Calculated properties

Zr2Ag in #139 was studied in optB88-vdW, where its density of states within about 0.2 eV of the Fermi energy equals 0.655 states/eV per atom and its mean Fermi velocity ⟨v_F⟩ equals 4.088 10⁵ m/s.

Within MACE-MPA-0 (machine-learned potential), ordered In1.5Ga0.5Se1.5S1.5 in #1 is found to have a bulk modulus of 62 GPa.

Within DFT-r2SCAN, a neutral vacant oxygen site (Va_{O}) in IrO2 in #136 (24-atom cell) is found to have an avg. 1NN radial relaxation around the defect (+ outward, − inward) of -0.131 Å and a largest displacement of a host atom of 0.208 Å.

ordered Cd0.5Zn0.5Se0.25S0.75 in #42 was studied in DFT-PBE, where its ΔH_f equals -0.69 eV atom⁻¹.

ordered Sn0.125Si0.375Ge0.5 in #8 was studied in PET-MAD-S 1.6 (machine-learned potential), where its atomic volume equals 23.1 Å3/atom.

A phosphorus-for-sulfur substitution (P_{S}) in ordered MoS0.5Se1.5 in #156 (1 in 4) was studied in MACE-MPA-0+D3(BJ) (machine-learned potential), where its substitution energy equals 1.61 eV.

Within DFT-PBEsol, ordered In0.5Ga0.5Sb in #156 (remark: doubtful) is found to have a shear modulus (VRH average) of 23.14 GPa, an isotropic Young's modulus in the Voigt–Reuss–Hill (VRH) scheme of 59.54 GPa, a single-crystal elastic constant C11 of 77.41 GPa, a single-crystal elastic constant C12 of 33.39 GPa, a single-crystal elastic constant C13 of 25.04 GPa and a single-crystal elastic constant C33 of 97.14 GPa.

A neutral vacant aluminum site (Va_{Al}) (site 4 of 4) in RhCu3Al8 in #5 (36-atom cell) was studied in DFT-PBE, where its density of states within about 0.4 eV of the Fermi energy equals 0.381 states/eV per atom.

ordered ZrSnS1.5Se2.5 in #1 was studied in PBE+D3(BJ), where its length of lattice vector a equals 3.739 Å, its cell parameter along the b axis equals 6.470 Å and its lattice parameter c equals 12.48 Å.

the ordered Ga0.4Al0.6As0.2Sb0.8 (100) surface in #44 (8.7 Å film) was studied in PET-OMAD-S (machine-learned potential), where its γ_surf equals 0.58 J/m^2.

the K2TiF6 (10-10) surface in #164 (10.1 Å film) was studied in DFT-PBE, where its γ_surf equals 0.17 J/m^2.

ordered K2Na2OI1.5Cl0.5 in #38 was studied in DFT (LDA) (remark: doubtful), where its direction-averaged hole mass m_h (harmonic mean) equals 1.398 m_0.

The (11-20) surface of InAu2BiSb2 in R3m (9.3 Å film) was studied in DFT-PBE, where its density of states within about 0.2 eV of the Fermi energy equals 0.400 states/eV per atom.

Within HSEsol, a neutral vacant chlorine site (Va_{Cl}) (5-fold site) in Rb3Cr2Cl9 in #194 (28-atom cell) is found to have a computed largest E_g near the Fermi energy of 2.299 eV, a computed energy gap between occupied and unoccupied states of 2.299 eV, a net magnetic moment of the simulation cell (spin only) of 13 Bohr magnetons and a maximum local spin moment of 3.296 Bohr magnetons.

Within DFT-PBEsol, the MnFe2Ni3 (110) surface in #47 (8.1 Å film) is found to have a γ_surf of 2.42 J/m^2.

A sheet of SbBr3 in R-3 (3 layers) was studied in r²SCAN+D3(BJ), where its nearest-neighbor distance averaged over all atoms equals 2.611 Å, its thickness between the outermost atoms equals 16.08 Å and its average spacing between neighboring layers equals 6.406 Å.